Computed values

We ran HSE06 ΔSCF on r²SCAN geometries on a La substitutional on Hf adjacent to H in an interstitial position in ordered Hf$_{0.5}$Zr$_{0.5}$O$_{2}$ (Pc, #7) (polar orthorhombic phase, Hf and Zr in alternate (001) planes, charge 0, atom: Zr with 7 O at 2.03 to 2.32 Å, 3.8 Å from the defect) (remark: such values missed their lab check, which had only other elements) and found that its core-level Zr 3d binding-energy shift (relative to the perfect crystal) is -0.17 eV.
When a parallel bilayer of H-WTe2 in AbA AbA stacking (atomic planes listed from the bottom, A/B/C for anions and a/b/c for cations) is calculated with HSE06-D3(BJ) on r²SCAN+rVV10 geometries (remark: not checked against measurements; sensitive to the layer spacing, which this method didn't relax), the energy relative to AbA BcB stacking is 182.57 meV per unit cell.
We ran r2SCAN on an H atom (of a hydroxyl; nearest O at 0.970 and 2.86 Å; its O has Zn at 2.06 Å (which has 4 O), Zn at 2.14 Å (5 O), Ga at 2.15 Å (5 O)) at interstitial H (charge +1; as a hydroxyl; nearest metals Zn at 2.5 Å, Zn at 2.5 Å, Ga at 2.7 Å, Zn at 2.9 Å and Zn at 3.3 Å) in amorphous GaZnO_x (Ga/Zn = 1/5) (remark: such values missed their lab check, which had only other elements; a learned potential made the glass) and found that its quadrupole coupling C_Q of ²H is 0.296 MHz and its field-gradient asymmetry η is 0.02.
When an O atom (neighbours Zn at 1.94 Å (which has 3 O), Ga at 1.94 Å (4 O), Ga at 1.97 Å (4 O), Zn at 2.37 Å (4 O); 2.0 Å from the defect) at an O vacancy (charge +2; the missing O was bonded to 2 Ga and 1 Zn; nearest metals Ga at 1.6 Å, Ga at 2.0 Å, Zn at 2.4 Å, Ga at 3.3 Å and Zn at 3.3 Å) in non-crystalline In–Ga–Zn oxide with [In]:[Ga]:[Zn] = 1:3:6 is calculated with LAK on r²SCAN geometries (remark: such values missed their lab check; a learned potential made the glass; includes a lasting rearrangement of the glass), the quadrupole coupling C_Q of ¹⁷O is -4.32 MHz and the field-gradient asymmetry η is 0.87.
We ran HSE06 on Ti on Ga's site with added H near the interface of amorphous Al2O3 on β-Ga2O3(-201) (2.3 Å into β-Ga$_{2}$O$_{3}$ from interface 1) (remark: one site in one model; its depth differs with its charge; this method missed its lab check) and found that its isotropic Ti-47 hyperfine coupling of the atom with the most spin (charge state +1) is 32.6 MHz.
When scission of Si$_{3}$H$_{8}$* into SiH$_{3}$SiH$_{2}$* and SiH$_{3}$* on Si-terminated TiSi$_{2}$ (111) in the C54 structure, precovered with 1.7 C$_{6}$H$_{6}$ per nm² (lateral cell area: 1.82 nm²) is calculated with harmonic transition-state theory on optB88-vdW//rev-vdW-DF2 (remark: the same calculation in rev-vdW-DF2 missed its lab check on clean surfaces' barriers), the log10 of the backward rate constant in s⁻¹ (300 °C, per site at unit coverages) is 0.7 and the log10 of the reaction probability per collision from the gas (300 °C, if the layer doesn't block it) is -7.1.
We ran HSE06 on a Ge dangling bond back-bonded to three Ge atoms near the GeO$_{2}$/Ge(001) interface (1.5 Å into the Ge from interface 2, total charge -1, reaction: Ge-H + H in a bond of the channel → bare Ge + H2) (remark: one path at one site in one model; the bonds that change differ from those named; may include a change elsewhere in the stack; the products have a lower arrangement; not checked against measurements) and found that its energy of the final state relative to the neutral dangling bond alone, H2 in the gas and an electron at the conduction edge of Ge is -0.16 eV.
We ran PBE0-D3(BJ) on r²SCAN+rVV10 geometries on the reaction Hf-O + HBr → Hf-Br + H-O of one molecule with one Hf-O bond in amorphous Hf2Si2O5N2 (lowest found in a search over such bonds) (remark: barely checked against measurements; a learned potential made the glass; probably about 0.2 eV too low, to judge by coupled cluster on molecules; the search is unsure in glasses with a metal; the molecule may have easier ways to react; the attacked bond doesn't fully break) and found that its transition-state energy (relative to the free gas and the empty glass) is 0.48 eV.
When diffusion of the pair of substitutional P and a vacancy on Si sites along the (112)[1-10] symmetric tilt grain boundary in C11b WSi2 is calculated with r2SCAN (remark: not checked against measurements), the segregation energy from the same defect in bulk WSi2 (negative if bound) is -1.88 eV.
When the reaction of IrCl(CO)$_{3}$ with Si$_{2}$Cl$_{6}$ to form Ir(SiCl$_{3}$)(CO)$_{3}$ and SiCl$_{4}$ in the gas phase is calculated with PW6B95-D3(BJ)//ωB97X-D3(BJ) (remark: not checked against measurements), the reaction enthalpy at 298 K is -70.4 kJ/mol.
We ran LAK on r²SCAN geometries on an O atom (bonded to 3 In and 1 Zn at 1.94 to 2.26 Å) in amorphous In-Ga-Zn oxide (In:Ga:Zn = 2:3:1) (defect-free, quenched sample 3) (remark: such values missed their lab check; a learned potential made the glass) and found that its quadrupole coupling C_Q of ¹⁷O is -0.92 MHz.
When gaseous SnF3(NH2) (name: amidotrifluorotin) is calculated with binary-encounter-Bethe (BEB) theory on G0W0 levels//ωB97X-D3(BJ) (remark: this method missed its lab check), the peak total electron-impact ionization cross section is 8.97 Å².